GaCu2La2 (P4/mbm, no. 127), substitutional zinc impurity at the gallium site (ZnGa), site fraction 1/6
functional: DFT (r2SCAN)
length of lattice vector a: 7.606 angstrom
unit-cell parameter c: 3.967 angstrom
mean dopant-site bond length (CN = 12): 3.303 angstrom
relative change in mean atomic volume: 0.111 %

CuCNS (P63mc, no. 186), substitutional tellurium impurity at the sulfur site (TeS), site fraction 1/8
functional: DFT (r2SCAN)
length of lattice vector a: 3.861 angstrom
unit-cell parameter c: 10.98 angstrom
average distance from the dopant atom to the nearest neighboring atom: 2.033 angstrom
relative change in mean atomic volume: 4.463 %

CuPt7 (Fm-3m, no. 225), substitutional iridium impurity at the platinum site (IrPt) (next to 12 Pt), site fraction 1/28
functional: DFT (PBEsol)
length of lattice vector a: 7.756 angstrom
mean dopant-site bond length (CN = 12): 2.724 angstrom
relative change in mean atomic volume: -0.246 %

CaZnIn5 (P4/mmm), Na substituting for Ca, 1 in 4
functional: DFT (r2SCAN)
length of lattice vector a: 4.838 angstrom
unit-cell parameter c: 7.432 angstrom
mean dopant-site bond length (CN = 14): 3.347 angstrom
relative change in mean atomic volume: -0.172 %

CsCl-type InLa
functional: DFT (r2SCAN)
length of lattice vector a: 3.958 angstrom
experimental value: a = 3.985 Å (CsCl type, 298 K)

Cr2Nb2HfN5 (R3m, no. 160)
functional: DFT (r2SCAN)
length of lattice vector a: 3.073 angstrom
unit-cell parameter c: 37.50 angstrom

HfGa2 (Cmmm)
functional: DFT (r2SCAN)
length of lattice vector a: 3.945 angstrom
unit cell dimension b: 12.76 angstrom
unit-cell parameter c: 4.091 angstrom

MgCdZn2S4 (P3m1)
functional: DFT (r2SCAN)
length of lattice vector a: 3.935 angstrom
unit-cell parameter c: 12.96 angstrom

Al3Sc4N7 (R3m, no. 160), substitutional carbon impurity at the nitrogen site (CN) (site 2 of 7), x_C = 14.3%
functional: DFT (r2SCAN)
length of lattice vector a: 3.051 angstrom
unit-cell parameter c: 53.18 angstrom
mean dopant-site bond length (CN = 6): 2.299 angstrom
relative change in mean atomic volume: 1.673 %

CoPdNi6 (Cmmm)
functional: DFT (r2SCAN)
length of lattice vector a: 5.027 angstrom
unit cell dimension b: 7.053 angstrom
unit-cell parameter c: 5.052 angstrom

SnCoSc2O6 (R3, no. 146)
functional: DFT (r2SCAN)
length of lattice vector a: 5.298 angstrom
unit-cell parameter c: 14.24 angstrom

ScSrPO (Pmc21, no. 26)
functional: DFT (r2SCAN)
length of lattice vector a: 4.508 angstrom
unit cell dimension b: 6.888 angstrom
unit-cell parameter c: 6.120 angstrom